{"compound": "β-Ga2O3", "space_group": "C2/m", "system": "P on O's site, threefold (two tetrahedral Ga neighbors) O site, charge +1, P relaxed off the site, no free-carrier scattering, 1e20 defects/cm³", "method": "r²SCAN + T-matrix and Boltzmann transport", "remark": "this method missed its lab check on dopants that give free carriers; the longest shear waves are probably too slow", "mean phonon-defect scattering rate from the mass change alone (1 THz) [ns⁻¹]": 0.0035}